RhCo (I41/amd) / DFT-r2SCAN / cell length a 3.657 Å / cell parameter along the c axis 7.629 Å / D_calc 10.53 g/cm3 / mean nearest-neighbour (NN) spacing 2.586 Å / separation of the closest pair of atoms 2.586 Å
trigonal ScAgP₂Se₆ (#163), 2D sheet, layer count 4 / rVV10 / ionization energy 5.73 eV
orthorhombic Rb₂PdF₃Cl (#38), (110)-oriented surface, 5.3 Å thick film / DFT-r2SCAN / surface energy γ 0.28 J m-2
orthorhombic IrPtSi₄ (#70) / r²SCAN+SOC / average DOS within approximately ±0.4 eV of the Fermi level 0.202 states/eV per atom
orthorhombic Ti₄CoIr₃ (#65) / HSE12 / average DOS within approximately ±0.4 eV of the Fermi level 0.494 states/eV per atom / spin polarization near the Fermi level 11.24 % / largest on-site spin moment 1.954 μ_B
tetragonal Hg₂STe (#115), Cl_Te center, substitution level 1/8 / DFT-HSE06 / computed energy gap between occupied and unoccupied states 0.000 eV
tetragonal La₂AgAu₃Sn₄ (#115), V_Au⁰ center (5-fold site), supercell size: 30 atoms / r²SCAN+SOC / average DOS within approximately ±0.4 eV of the Fermi level 0.399 states/eV per atom
tetragonal Ag₃AsS₄ (silver thioarsenate) (#121), Bi_S center, substitution level 1/32 / DFT-HSE06 / computed widest gap in the density of states around EF 0.879 eV / computed energy gap between occupied and unoccupied states 0.879 eV / total spin magnetic moment of the cell 1 μ_B / largest on-site spin moment 0.286 μ_B
HfTiCu, slab cut parallel to the (110) plane, thickness ~11 Å, Pd replacing the outermost Cu atoms / DFT-PBEsol / total magnetic moment per atom 0.10 μ_B/atom
Al5B2P2As5 (R3m), In substituting for Al (site 2 of 5), 1 in 15 / DFT-r2SCAN / substitution energy E_sub 0.96 eV
orthorhombic Mg₂MnGaN₄ (#31), Ga_Mn⁰ center, supercell size: 32 atoms / DFT-HSE06 (remark: doubtful) / computed widest gap in the density of states around EF 0.714 eV
La3CrAl3Ge2 (P-62m), (10-10) surface, 6.2 Å film / DFT-PBEsol / surface energy γ 1.23 J m-2
tetragonal Mg₂SiTe₄ (#121), V_Mg⁰ center, supercell size: 56 atoms / DFT-r2SCAN / average outward displacement of the defect's nearest neighbors -0.266 Å / largest displacement magnitude among host-lattice atoms 0.293 Å
tetragonal RuCo₄Si₅ (#123) / PET-OMat-S (machine-learned potential) / formation energy -0.44 eV per atom
Pt9ZnSn2 (P4/mmm), neutral Sn-on-Pt antisite (site 4 of 4), 24-atom cell, from the pure elements / DFT-PBEsol / E_f -0.24 eV
trigonal Zr₃VIn₂C₂ (#156), B_C center (next to 3 V and 3 Zr), substitution level 1/8 / PBEsol+DMFT / largest screened d-shell local moment in the paramagnetic phase 0.544 μ_B / maximum short-time (τ = 0) d-shell moment 1.936 μ_B